First-principles data

Crystal  Space group  Case  Functional  Remark  Result
Si(111), with one H on each top Si atom  -  etch step (*Si)GeF3 + HCl(g) → *SiH + GeClF3(g) (HCl breaking the last Ge-Si back bond), 1.15 nm² cell  r²SCAN+rVV10  not checked against measurements  E_ads = E(surface + reactant) − E(surface) − E(reactant) -0.26 eV; E_rxn (non-interacting products minus non-interacting reactants) 0.21 eV; energy change on forming the adsorbed products from the separated reactants -0.02 eV; desorption energy of the gas-phase product 0.23 eV
InGaZnO4  P2/m  interstitial Be, with its cations ordered, in the lowest form on its migration path  HSE06  a rival form or path lies close; not checked against measurements  relaxation volume in charge state +2 with the Fermi level at the valence band maximum 11.1 Å3; Ω_rel for q = +2 with E_F at the conduction-band minimum 18.5 Å3